Calculated properties

FeNaS2 (102) surface (#122) by r²SCAN => surface energy 0.5 J/m2
La6Cr6O17 (C2), (101) surface by r2SCAN+U => surface energy 1.6 J/m2
Fe3Ti3N (111) surface (#227) by r²SCAN => surface energy 2.3 J/m2
MgBaO2 (01-11) surface (#152) by r²SCAN => surface energy 1.1 J/m2